First-principles data

- TiMnPt2 (space group P4/mmm, no. 123), (1 0 1) facet: DFT-r2SCAN work function 4.0 eV
- ErMn2Ge2 (space group I4/mmm, no. 139), (0 0 1) facet: DFT-r2SCAN work function 3.3 eV
- SrRhZn3 (space group P4/nmm, no. 129), (2 0 1) facet: DFT-r2SCAN work function 3.4 eV
- ordered CoGa0.5Al0.5 (space group Fm-3m, no. 225), (2 1 1) facet: DFT-r2SCAN work function 4.4 eV
- BaCo2Ge2 (space group I4/mmm, no. 139), (1 0 3) facet, without spin polarization: DFT-PBEsol work function 3.6 eV
- Ba2CuOsO6 (space group I4/m), (101) surface: DFT-r2SCAN work function 3.5 eV
- Mg3Ag7Hg2 (space group C2/m, no. 12), (1 0 1) facet: DFT-r2SCAN work function 4.3 eV
- TaReSi (space group Ima2, no. 46), (1 1 0) facet: DFT-r2SCAN work function 4.2 eV
- Mn3Al2B2 (space group Cmmm, no. 65), (1 5 1) facet: DFT-r2SCAN work function 4.5 eV
- Fe3Co4Si (space group I4/mmm, no. 139), (1 0 0) facet: DFT-r2SCAN work function 4.9 eV
- Mn4Co3 (space group R-3, no. 148), (14-50) facet: DFT-r2SCAN work function 4.5 eV
- Co2InGe (space group Fm-3m, no. 225), (3 3 1) facet: DFT-r2SCAN work function 4.5 eV
- Fe2TiGa (space group Fm-3m), (110) surface: DFT-r2SCAN work function 4.3 eV
- Sr2RhO4 (space group I4/mmm), (001) surface: DFT-r2SCAN work function 3.2 eV
- Dy5Pb3N (space group P6_3/mcm, no. 193), (11-22) facet: r2SCAN+rVV10 work function 3.5 eV
- GdZnIn (space group P6_3/mmc, no. 194), (11-24) facet: DFT-r2SCAN work function 3.6 eV
- Fe4O5 (space group Cmcm), (132) surface: DFT-r2SCAN work function 4.0 eV
- Ta2WRu (space group Fm-3m, no. 225), (2 1 1) facet: DFT-r2SCAN work function 4.0 eV
- Sc6Au5Cd (space group Cmmm, no. 65), (1 3 2) facet: DFT-r2SCAN work function 3.8 eV
- Mo4N3 (space group P63/mmc), (0001) surface: DFT-r2SCAN work function 5.9 eV
- YMoC2 (space group Pnma, no. 62), (1 0 1) facet: DFT-r2SCAN work function 2.6 eV
- NbNi (space group Cmcm), (100) surface, no spin: DFT-r2SCAN work function 3.9 eV
- Y5Au2 (space group C2/c), (312) surface: DFT-r2SCAN work function 3.2 eV
- anilite (Cu7S4), (1 1 2) facet: r2SCAN+rVV10 work function 5.3 eV